Computed values

r²SCAN predicts that La2Ag4Zn3Al (P-4m2) has a Bader partial charge averaged over La sites of 1.56 e, a Bader partial charge averaged over Ag sites of -0.93 e, a Bader partial charge averaged over Zn sites of -0.10 e and a Bader partial charge averaged over Al sites of 0.91 e.
r²SCAN predicts that Pd9Ag2Sn (P4/mmm) has a Bader partial charge averaged over Pd sites of -0.14 e, a Bader partial charge averaged over Ag sites of 0.16 e and a Bader partial charge averaged over Sn sites of 0.93 e.
r²SCAN gives B2CoHf2 (Cmmm) a Bader partial charge averaged over Hf sites of 1.61 e, a Bader partial charge averaged over Co sites of -0.92 e and a Bader partial charge averaged over B sites of -1.15 e.
r²SCAN gives MgZn2S3 (Cmc21) a Bader partial charge averaged over Mg sites of 1.68 e, a Bader partial charge averaged over Zn sites of 0.97 e and a Bader partial charge averaged over S sites of -1.21 e.
r²SCAN predicts that Al3CuLa (I-4m2) has a Bader partial charge averaged over La sites of 1.37 e, a Bader partial charge averaged over Cu sites of -1.11 e and a Bader partial charge averaged over Al sites of -0.09 e.
r2SCAN+rVV10 gives PbRa4Te5 (I4/mmm) a Bader partial charge averaged over Ra sites of 1.43 e, a Bader partial charge averaged over Pb sites of 0.84 e and a Bader partial charge averaged over Te sites of -1.32 e.
r²SCAN predicts that PrCo2Ga8 (Pbam) has a Bader partial charge averaged over Pr sites of 1.42 e, a Bader partial charge averaged over Co sites of -0.54 e and a Bader partial charge averaged over Ga sites of -0.04 e.
r²SCAN predicts that Si2V2Y (I4/mmm) has a Bader partial charge averaged over Y sites of 1.66 e, a Bader partial charge averaged over V sites of 0.65 e and a Bader partial charge averaged over Si sites of -1.48 e.
r²SCAN gives Nb5RhTi2 (Pbam) a Bader partial charge averaged over Ti sites of 1.04 e, a Bader partial charge averaged over Nb sites of -0.10 e and a Bader partial charge averaged over Rh sites of -1.59 e.
r²SCAN gives Ni4Pd (Immm) a Bader partial charge averaged over Ni sites of 0.08 e and a Bader partial charge averaged over Pd sites of -0.32 e.
r²SCAN gives Ag3MgSr2Zn4 (P-4m2) a Bader partial charge averaged over Sr sites of 1.38 e, a Bader partial charge averaged over Mg sites of 1.35 e, a Bader partial charge averaged over Ag sites of -0.85 e and a Bader partial charge averaged over Zn sites of -0.39 e.
r²SCAN gives ordered In0.25Ga0.625Al0.125 (P-1) a Bader partial charge averaged over In sites of 0.22 e, a Bader partial charge averaged over Ga sites of -0.28 e and a Bader partial charge averaged over Al sites of 0.93 e.
r²SCAN gives MgZnGeO4 (Imma) a Bader partial charge averaged over Mg sites of 1.76 e, a Bader partial charge averaged over Zn sites of 1.37 e, a Bader partial charge averaged over Ge sites of 2.45 e and a Bader partial charge averaged over O sites of -1.40 e.
r²SCAN gives As3PS4Sc8 (R-3m) a Bader partial charge averaged over Sc sites of 1.67 e, a Bader partial charge averaged over As sites of -1.76 e, a Bader partial charge averaged over P sites of -1.89 e and a Bader partial charge averaged over S sites of -1.54 e.
r2SCAN+rVV10 gives As8Ba4CeTh3 (R-3m) a Bader partial charge averaged over Ba sites of 1.32 e, a Bader partial charge averaged over Ce sites of 1.69 e, a Bader partial charge averaged over Th sites of 2.02 e and a Bader partial charge averaged over As sites of -1.63 e.
r²SCAN predicts that In2MgRh3 (P-3m1) has a Bader partial charge averaged over Mg sites of 1.61 e, a Bader partial charge averaged over Rh sites of -0.93 e and a Bader partial charge averaged over In sites of 0.58 e.
r²SCAN gives CaPd4In6 (P-6m2) a Bader partial charge averaged over Ca sites of 1.45 e, a Bader partial charge averaged over Pd sites of -0.86 e and a Bader partial charge averaged over In sites of 0.33 e.
r²SCAN predicts that ordered In1.5Al0.5F3 (Fm-3m) has a Bader partial charge averaged over In sites of 0.94 e, a Bader partial charge averaged over Al sites of 2.63 e and a Bader partial charge averaged over F sites of -0.91 e.
r²SCAN gives AlTi3W (C2/m) a Bader partial charge averaged over Ti sites of 0.92 e, a Bader partial charge averaged over W sites of -1.75 e and a Bader partial charge averaged over Al sites of -1.01 e.
r²SCAN gives Cu6FePd5 (Immm) a Bader partial charge averaged over Fe sites of 0.70 e, a Bader partial charge averaged over Pd sites of -0.34 e and a Bader partial charge averaged over Cu sites of 0.16 e.
r²SCAN gives GeHgNa2O4 (Pmn21) a Bader partial charge averaged over Na sites of 0.87 e, a Bader partial charge averaged over Hg sites of 0.96 e, a Bader partial charge averaged over Ge sites of 2.41 e and a Bader partial charge averaged over O sites of -1.28 e.
r²SCAN predicts that InLaS3 (Pnma) has a Bader partial charge averaged over La sites of 1.95 e, a Bader partial charge averaged over In sites of 1.43 e and a Bader partial charge averaged over S sites of -1.13 e.
r²SCAN gives SrMo2O4(AsO4)2 (P21/c) a Bader partial charge averaged over Sr sites of 1.75 e, a Bader partial charge averaged over Mo sites of 2.83 e, a Bader partial charge averaged over As sites of 2.86 e and a Bader partial charge averaged over O sites of -1.09 e.
r2SCAN+rVV10 gives AgAsCsSe3 (C2/m) a Bader partial charge averaged over Cs sites of 0.80 e, a Bader partial charge averaged over Ag sites of 0.25 e, a Bader partial charge averaged over As sites of 0.51 e and a Bader partial charge averaged over Se sites of -0.52 e.
r²SCAN predicts that Ga3IrY2 (Cm) has a Bader partial charge averaged over Y sites of 1.67 e, a Bader partial charge averaged over Ir sites of -1.89 e and a Bader partial charge averaged over Ga sites of -0.49 e.
r²SCAN gives Co2La2Zn (C2/c) a Bader partial charge averaged over La sites of 1.10 e, a Bader partial charge averaged over Co sites of -0.83 e and a Bader partial charge averaged over Zn sites of -0.53 e.
r²SCAN predicts that Ca3Ga4Ru4 (I-43m) has a Bader partial charge averaged over Ca sites of 1.39 e, a Bader partial charge averaged over Ru sites of -0.80 e and a Bader partial charge averaged over Ga sites of -0.24 e.
r2SCAN+rVV10 predicts that NpRb2Sc2Se6 (C2/m) has a Bader partial charge averaged over Rb sites of 0.81 e, a Bader partial charge averaged over Sc sites of 1.82 e, a Bader partial charge averaged over Np sites of 1.91 e and a Bader partial charge averaged over Se sites of -1.19 e.
r2SCAN+rVV10 gives Ca3P (Pnma) a Bader partial charge averaged over P sites of -2.32 e.
r²SCAN gives AgCu3 (C2/m) a Bader partial charge averaged over Cu sites of 0.03 e and a Bader partial charge averaged over Ag sites of -0.10 e.
r²SCAN gives Au2Nb3Ti3 (R32) a Bader partial charge averaged over Ti sites of 1.13 e, a Bader partial charge averaged over Nb sites of 0.27 e and a Bader partial charge averaged over Au sites of -2.10 e.
r²SCAN predicts that Ni4Pt3 (R3) has a Bader partial charge averaged over Ni sites of 0.31 e and a Bader partial charge averaged over Pt sites of -0.41 e.